Simulation summary

| Compound | Space group | Case | Functional | Remark | Volume [Å3/atom] |
|---|---|---|---|---|---|
| HfMo$_{2}$O$_{8}$ (hafnium molybdate) | P$\bar{3}$m1, trigonal | (0001) biaxial strain, ε = -1.2% | vdW-DF2 | - | 17.2 |
| Cu$_{2}$Ag$_{3}$ | Immm, orthorhombic | - | DFT-PBEsol | - | 14.6 |
| SrMn$_{2}$Sb$_{2}$ | P$\bar{3}$m1, trigonal | - | DFT (LDA) | not the ground state; doubtful | 22.9 |
| Hf3Au6Zn2Ga | Immm | - | DFT-PBEsol | - | 17.3 |
| Cs$_{2}$Rb$_{2}$BeP$_{2}$ | R$\bar{3}$m, rhombohedral | - | r2SCAN+D4 | - | 38.3 |
| NbWIrCu | Pmm2, orthorhombic | - | DFT-r2SCAN | - | 14.8 |
| Mo$_{4}$Rh$_{3}$Pt | Fmm2, orthorhombic | - | DFT-r2SCAN | - | 14.6 |
| Ta2NbSi | Ama2 | - | optB88-vdW | - | 16.8 |
| ordered Hf$_{0.5}$Zr$_{2.5}$N | C2, monoclinic | - | DFT-PBEsol | - | 17.6 |
| β-Nb2N | P-31m | - | PET-OMat-S (machine-learned potential) | - | 13.8 |
| Ir$_{2}$CoNi | C2/m, monoclinic | - | DFT-HSE06 | - | 13.2 |
| GaAlSSe$_{2}$ | Cc, monoclinic | - | PBEsol+D3 | - | 22.8 |